1. Zr2RuGa3 (P63/mmc): DFT-r2SCAN E_form -0.65 eV/atom